First-principles data

ScBiS3 (Pnma, #62) | r²SCAN+rVV10 | rigidity modulus: 35 GPa | Young modulus: 90 GPa
VSbO5 (P212121) | r²SCAN+rVV10 | rigidity modulus: 33 GPa | Young modulus: 81 GPa
Cd2Rh5SiB2 (Pmmm, #47) | DFT-r2SCAN | rigidity modulus: 79 GPa | Young modulus: 209 GPa
CsLaCo2Ni2Ge4 (P-4m2) | DFT-r2SCAN | rigidity modulus: 30 GPa | Young modulus: 76 GPa
FeCo3Pt2 (Cmmm) | DFT-r2SCAN | rigidity modulus: 83 GPa | Young modulus: 220 GPa
OsRhSbTeS2 (P2_1, #4) | r²SCAN+rVV10 | rigidity modulus: 97 GPa | Young modulus: 239 GPa
NiTh(BO3)2 (R-3) | r²SCAN+U | rigidity modulus: 51 GPa | Young modulus: 138 GPa
Li5Ta6Se12 (Cm) | DFT-r2SCAN | rigidity modulus: 35 GPa | Young modulus: 87 GPa
Ti5Si2Te2 (Cmce, #64) | DFT-r2SCAN | rigidity modulus: 69 GPa | Young modulus: 170 GPa
Ti2SbTe2 (P6_3/mmc, #194) | r²SCAN+rVV10 | rigidity modulus: 23 GPa | Young modulus: 59 GPa
W2TaN3 (P3_121, #152) | DFT-r2SCAN | rigidity modulus: 215 GPa | Young modulus: 532 GPa
TiTe4 (P4/mcc, #124) | DFT-r2SCAN | rigidity modulus: 22 GPa | Young modulus: 54 GPa